Ti at the Σ5 (310)[001] symmetric tilt grain boundary in fcc Ir, substituting for Ir 0.6 Å from the boundary plane, one solute atom per 0.94 nm² / r²SCAN (remark: this method missed its lab check) / segregation energy relative to a substitutional site in bulk Ir (negative = favorable segregation) 0.68 eV